DFT results

r2SCAN+SOC gives AlAg₅(11-20) [P-3m1, #164] (8.7 Å film) a WF of 4.22 eV.

r2SCAN+SOC gives AgMoZr₆(100) [C2/m, #12] (9.3 Å film) a WF of 3.88 eV.